Simulation summary

AgMg2La6 (space group C2/m, #12)
functional: r2SCAN meta-GGA
mean Bader basin volume (La): 35.8 Å³
mean Bader basin volume (Mg): 20.4 Å³
mean Bader basin volume (Ag): 37.4 Å³

TaYSi (space group P4/nmm, #129)
functional: r2SCAN meta-GGA
mean Bader charge (Y): 1.51 e
mean Bader charge (Ta): 0.42 e
mean Bader charge (Si): -1.93 e

Al6Rh5Mg (space group Immm, #71)
functional: r2SCAN meta-GGA
computed band gap: 0.00 eV

Lu2Ir2O7 (space group Fd-3m)
functional: r2SCAN meta-GGA
nearest neighbours (Ir–O): 2.00 Å
nearest neighbours (Lu–O): 2.18 Å

GaAgCa4 (space group P4/mmm, #123)
functional: r2SCAN meta-GGA
absorption of a small sphere in water (400 to 700 nm): 56 μm²/μm³
absorption of a small sphere in water (700 to 1350 nm): 5.0 μm²/μm³

Ag2Cu3 (space group P4/nmm, #129)
functional: r2SCAN meta-GGA
formation energy: 0.05 eV/atom

ZnAu5Cu2 (space group I4/mmm, #139)
functional: r2SCAN meta-GGA
interband ε2 (3 eV): 8.4
interband ε2 (5 eV): 5.0

Ni5Mo (space group P-62m, #189)
functional: r2SCAN meta-GGA
net magnetic moment: 0.12 μB/atom

AlCe3S6 (space group Cmc21, #36)
functional: r2SCAN meta-GGA
magnetisation: 0.14 T

C34H28CoN4O10 (space group P-1, #2)
functional: r²SCAN+rVV10
mean electron effective mass: 6.60 m_e

MoUNa2O6 (space group P21/c, #14)
functional: r²SCAN+U
electron density of states mass: 1.4 m_e
effective density of conduction states at 300 K: 4.3e+19 per cm³
distance to the next conduction band of its spin: 0.18 eV
distance to the conduction bottom of the other spin: 0.33 eV
hole mass: 1.2 m_e
hole density of states mass: 2.0 m_e

copper gallium oxide (space group Pna21, #33)
functional: r2SCAN meta-GGA
electron mass (along b): 0.44 m_e
electron mass (along c): 1.2 m_e
electron mass (along a): 1.2 m_e

Rb2UNbO6 (space group Fm-3m)
functional: r²SCAN+U shifted to the HSE06 gap
onset of direct absorption at 10 per μm: 4.54 eV
direct absorption at 589 nm: 0.00 per μm
efficiency of an ideal solar cell 0.5 μm thick by direct absorption: 0.2 %

Ni6Nb3Ta4 (space group R-3m, #166)
functional: r2SCAN meta-GGA
plasma frequency: 2.56 eV
rms Fermi velocity: 1.77 ×10⁵ m/s
resistivity times mean free path: 14.6 ×10⁻¹⁶ Ω m²
lowest plasma frequency: 2.53 eV
highest plasma frequency: 2.63 eV
resistivity times mean free path along best axis: 14.0 ×10⁻¹⁶ Ω m²

SnHfSrBaO6 (space group F-43m, #216)
functional: r2SCAN meta-GGA
mean Bader basin volume (Ba): 21.6 Å³
mean Bader basin volume (Sr): 17.3 Å³
mean Bader basin volume (Hf): 9.6 Å³
mean Bader basin volume (Sn): 9.4 Å³
mean Bader basin volume (O): 13.7 Å³

Zn3Au5La4 (space group Pm, #6)
functional: r2SCAN meta-GGA
states at Fermi level with spin-orbit coupling: 0.59 per eV per atom

RuFe3Sr4O12 (space group P4/mmm, #123)
functional: r²SCAN+U
site moments (Ru): -1.36 μB

Zn4Rh2Ba3 (space group C2/m, #12)
functional: r2SCAN meta-GGA
resistivity times mean free path along worst axis: 34.6 ×10⁻¹⁶ Ω m²

TiCrCs2S4 (space group Fddd, #70)
functional: r²SCAN+rVV10
mean electron effective mass: 1.80 m_e

ScAsO3 (space group C2/c, #15)
functional: r2SCAN meta-GGA
electrons per atom (filled shells, Sc 3d): 1.1
band centre from the valence band top (filled shells, Sc 3d): -3.25 eV
electrons per atom (filled shells, As 4s): 1.4
band centre from the valence band top (filled shells, As 4s): -6.55 eV
electrons per atom (filled shells, As 4p): 1.7
band centre from the valence band top (filled shells, As 4p): -3.57 eV

V4Ag2CaO12 (space group P4/nbm, #125)
functional: r2SCAN meta-GGA
hole mass (in the ab plane): 5.5 m_e
hole mass (along c): 4.9 m_e

Co6Nb5Ta2 (space group R-3m, #166)
functional: r2SCAN meta-GGA
volume: 14.3 Å³/atom

ZnRu3Nb2 (space group Cmmm, #65)
functional: r2SCAN meta-GGA
bulk modulus: 238 GPa

K2CrCO7P (space group P21/m, #11)
functional: HSE06 hybrid DFT
computed least direct gap: 4.73 eV